First-principles data

crystal; symmetry; functional; remark; total magnetic moment per atom [Bohr magnetons per atom]
Fe₃Co₅; Cmmm; r²SCAN; -; 2.3
KLi₂Sb; Fm-3m; r²SCAN+rVV10; -; 0.0
Ca₂RhCu₃; R-3m; r²SCAN; -; 0.0
KNa7Al8Si8O32; P1; r²SCAN; -; 0.0
Na₃BN₂; P2₁/c; r²SCAN; -; 0.0
Y₂VO₅; C2/c; r²SCAN+U; the magnetic order is undecided; 0.1
Ti₃TaIn₂N₂; P3m1; r²SCAN; -; 0.0
Li2Mg3Si2; R-3m; r²SCAN; -; 0.0
CaLaMgTaO6; Pc; r²SCAN; -; 0.0
RbBaMnO4; Pnma; r²SCAN+U; the magnetic order is undecided; 0.3
Li3LaAs2; P-3m1; HSE; -; 0.0
ZrNi₃Ga₂; P6₃/mmc; r²SCAN; the magnetic order is undecided; 0.0